formula & case & method & remark & result \\
\hline
Si vacancy with added 2 H near the interface of SiO2 on the polar faces of 4H-SiC & 0.7 Å into the 4H-SiC from interface 1, the Si face, (0001), of 4H-SiC against SiO2 & r2SCAN & one site in one model; one charge is only metastable; the passivant doesn't stay bonded at the defect; the defect moves or rebonds away from this site; includes a wider rearrangement of the stack; its depth differs with its charge; a broken-symmetry spin state; the same calculation in HSE06 missed its lab check & +4/0 CTL referenced to the 4H-SiC VBM -0.33 eV; +2/0 CTL referenced to the 4H-SiC VBM -1.05 eV \\
vacant C site near the interface of Al2O3 on 4H-SiC(0001) & 5.9 Å into the 4H-SiC from interface 2, the C face, (000-1), of 4H-SiC against Al2O3, at a site bonded to 4 Si & TASK & one site in one model; the same calculation in HSE06 missed its lab check & +2/+1 CTL referenced to the 4H-SiC VBM 1.31 eV; +1/0 CTL referenced to the 4H-SiC VBM 1.40 eV; 0/-2 CTL referenced to the 4H-SiC VBM 2.49 eV \\